Computed values

We ran ωB97M-V//r²SCAN+rVV10 on SiMe4 adsorbed on fluorinated anatase TiO2(101), with 5.2 terminal F and 5.2 bridging F per nm² (coverage 0.86 per nm², intact) (remark: not checked against measurements) and found that its E_ads (negative for stable adsorption) is -0.36 eV.
We ran HSE06-D3//r²SCAN+rVV10 on InMe3 adsorbed on hydroxylated monoclinic ZrO2(-111), with 2.3 terminal OH, 2.3 bridging OH and 2.3 H2O per nm² (coverage 0.75 per nm², intact) (remark: not checked against measurements; a bond of the surface opens) and found that its E_ads (negative for stable adsorption) is -1.17 eV.
When Si2Cl6/Si-terminated Mo3Si(110) with an Cl precoverage of 7.4 nm⁻² (1.35 nm² cell) is calculated with rev-vdW-DF2 (remark: this method missed its lab check on clean surfaces), the adsorption energy (negative values indicate binding) is -0.45 eV.
When BCl3 adsorbed on hydroxylated MgO(111), with 13.1 bridging OH per nm² (coverage 1.09 per nm², intact) is calculated with HSE06-D3//r²SCAN+rVV10 (remark: not checked against measurements; a bond of the surface opens), the E_ads (negative for stable adsorption) is -2.16 eV.
When HCl on the Si-terminated IrSi(011) surface (axes b < a < c) with a precoverage of 8.9 Cl per nm² (1.57 nm² cell) is calculated with rev-vdW-DF2 (remark: this method missed its lab check on clean surfaces), the adsorption energy (negative values indicate binding) is -0.18 eV and the change in E_ads with respect to the pristine surface (positive = less strongly bound) is 0.16 eV.
When SiH2Cl2 on chlorinated α-Al2O3(0001) exposing 5.1 terminal Cl and 5.1 bridging OH per 100 Å² (coverage 0.73 per nm², intact) is calculated with ωB97M-V//r²SCAN+rVV10 (remark: not checked against measurements), the E_ads (negative for stable adsorption) is -0.22 eV.
We ran RPBE//rev-vdW-DF2 on atomic F adsorbed on Si-terminated MnP-type RhSi(011) (axes b < a < c) precovered with 7.6 F per nm² (1.58 nm² cell) (remark: the same calculation in rev-vdW-DF2 missed its lab check on clean surfaces; the surface itself rearranges; the layer rearranges into a higher form than its reference, and a lower one may exist; an adsorbed state may be short-lived; the search may have missed a lower arrangement of the layer) and found that its adsorption energy (negative values indicate binding) is -4.59 eV and its change in E_ads with respect to the pristine surface (positive = less strongly bound) is 0.50 eV.
When HCHO* on CH2CHCH2-precovered Mo(110), 2.7 CH2CHCH2 nm⁻² (1.12 nm² cell) is calculated with optB88-vdW//rev-vdW-DF2 (remark: the same calculation in rev-vdW-DF2 missed its lab check on clean surfaces), the adsorption energy (negative values indicate binding) is -2.19 eV and the change in E_ads with respect to the pristine surface (positive = less strongly bound) is 0.14 eV.
When GeH4 adsorbed on bare wurtzite ZnO(10-10) (coverage 0.75 per nm², intact) is calculated with rev-vdW-DF2//r²SCAN+rVV10 (remark: not checked against measurements; at best metastable, as a reacted form is lower in r2SCAN+rVV10), the E_ads (negative for stable adsorption) is -0.43 eV.
We ran RPBE-D3//r²SCAN+rVV10 on GaMe3 adsorbed on α-quartz SiO2(10-10) with 7.6 vicinal silanols per nm² (coverage 0.76 per nm², intact) (remark: the same calculation in r2SCAN+rVV10 missed its lab check) and found that its E_ads (negative for stable adsorption) is -0.51 eV.
When SiH3CH3 adsorbed on the N(CH3)2-precovered Si-terminated TaSi2(10-12) surface (3.9 N(CH3)2/nm²) (1.53 nm² cell) is calculated with optB88-vdW//rev-vdW-DF2 (remark: the same calculation in rev-vdW-DF2 missed its lab check on clean surfaces; an adsorbed state may be short-lived), the adsorption energy (negative values indicate binding) is -0.38 eV.
We ran RPBE//rev-vdW-DF2 on H2O2 adsorbed on O-precovered Rh(111) with 11.9 O atoms per nm² (1.01 nm² cell) (remark: the same calculation in rev-vdW-DF2 missed its lab check on clean surfaces) and found that its adsorption energy (negative values indicate binding) is -0.04 eV.
When Si2Cl6 on C-type (bixbyite) Y2O3(111) after fluorination to 3.1 bridging F per square nanometre (coverage 0.52 per nm², intact) is calculated with HSE06-D3//r²SCAN+rVV10 (remark: not checked against measurements; at best metastable, as a reacted form is lower in r2SCAN+rVV10), the E_ads (negative for stable adsorption) is -2.70 eV.
We ran RPBE-D3//r²SCAN+rVV10 on Mo(CO)6 on 4H-SiC(0001) terminated by one H atom per surface Si atom (coverage 1.02 per nm², intact) (remark: not checked against measurements) and found that its E_ads (negative for stable adsorption) is -0.34 eV.
When SiHCl3 adsorbed on NH2/NH3-terminated GaN(0001), 3 NH2 and 1 NH3 per 4 top Ga atoms (coverage 0.95 per nm², intact) is calculated with rev-vdW-DF2//r²SCAN+rVV10 (remark: not checked against measurements; the slab has an unscreened polarization field), the E_ads (negative for stable adsorption) is -0.33 eV.
When Al(C2H5)3 adsorbed on the Al/Ni-terminated (110) surface of NiAl precovered with 1.2 iPr-dad per nm² (1.64 nm² cell, iPr-dad: 1,4-diisopropyl-1,4-diazabutadiene) is calculated with optB88-vdW//rev-vdW-DF2 (remark: the same calculation in rev-vdW-DF2 missed its lab check on clean surfaces), the adsorption energy (negative values indicate binding) is -1.34 eV.
When (benzene)(1,3-cyclohexadiene)ruthenium adsorbed on W(110), with half a layer of O in threefold hollows (2×1) (coverage 0.88 per nm², intact) is calculated with r²SCAN+rVV10 (remark: not checked against measurements; partly dissociated, with a bond stretched by over 18%; at best metastable, as a reacted form is lower in r2SCAN+rVV10), the E_ads (negative for stable adsorption) is -0.98 eV.
When CO2 on Ru/Si-terminated RuSi(110) (CsCl type) with 12.3 O/nm² precoverage (0.97 nm² cell) is calculated with RPBE//rev-vdW-DF2 (remark: the same calculation in rev-vdW-DF2 missed its lab check on clean surfaces; the surface itself rearranges; the layer has a lower arrangement that the search missed; the search may have missed a lower arrangement of the layer; may include a further rebuilding of the surface), the adsorption energy (negative values indicate binding) is 0.09 eV and the change in E_ads with respect to the pristine surface (positive = less strongly bound) is 0.00 eV.
When SiH2Cl2 on Ni/Si-terminated NiSi(111) at an EtCp precoverage of 1.9 per nm² (1.54 nm² cell) is calculated with rev-vdW-DF2 (remark: this method missed its lab check on clean surfaces; an adsorbed state may be short-lived), the adsorption energy (negative values indicate binding) is -0.47 eV.
When CF2 adsorbed on bare RuO2(110) (coverage 0.85 per nm², intact) is calculated with r²SCAN+rVV10 (remark: this method missed its lab check; the slab's magnetism is unchecked; the slab's magnetism is probably much exaggerated), the E_ads (negative for stable adsorption) is -2.96 eV.
When H2O adsorbed on Hf/N-terminated HfN(100) is calculated with optB88-vdW//rev-vdW-DF2 (remark: the same calculation in rev-vdW-DF2 missed its lab check), the adsorption energy (negative values indicate binding) is -0.82 eV.
When AlH(CH3)2* on Al/Rh-terminated RhAl(110) precovered with 3.0 CH2CHCH2/nm² (1.01 nm² cell) is calculated with rev-vdW-DF2 (remark: this method missed its lab check on clean surfaces), the adsorption energy (negative values indicate binding) is -2.39 eV.
We ran optB88-vdW//rev-vdW-DF2 on SiF3I/CoSi2(110) with mixed Co/Si termination (remark: the same calculation in rev-vdW-DF2 missed its lab check) and found that its adsorption energy (negative values indicate binding) is -0.59 eV and its energy of formation from HF(g), SiH4(g), HI(g) and H2(g) is -5.18 eV.
We ran RPBE//rev-vdW-DF2 on CH2CCH2 adsorbed on Al/Cu-terminated η2-CuAl(001) (axes b < c < a) (remark: the same calculation in rev-vdW-DF2 missed its lab check) and found that its adsorption energy (negative values indicate binding) is -1.61 eV and its ΔE_form (ref. CH4(g) and H2(g)) is 3.24 eV.